DFT results

compound, symmetry, case, functional, remark, substitution energy [eV]
CdZn2S2Te, Imm2, "Br substituting for Te, 1 in 5", r2SCAN meta-GGA, "doubtful: a missing or small moment may come from starting with too little spin, or none", 0.14
tetragonal As4Nb5, I4/m, "Sc atom occupying a Nb lattice site (12-fold site), 1 in 15", r2SCAN meta-GGA, -, 0.50